Calculated properties

formula & case & method & remark & quadrupole coupling C_Q of ¹⁷O [MHz] & field-gradient asymmetry η \\
\hline
amorphous InGaZnO4 & O atom (bonded to 1 In, 1 Ga and 2 Zn; to 1 In, 1 Ga and 1 Zn without the defect; 3.15 Å from the defect) at interstitial H (charge -1; as a hydroxyl; nearest metals Zn at 2.2 Å, Ga at 2.4 Å, Ga at 2.6 Å, In at 2.7 Å and Ga at 3.1 Å) & r²SCAN & such values missed their lab check; a learned potential made the glass; the structure isn't a minimum in HSE06; metals trap two of the electrons, and in HSE06 such forms are almost never as stable as charge +1; includes a lasting rearrangement of the glass; the sign means little, as η is near 1 & -2.73 & 0.91 \\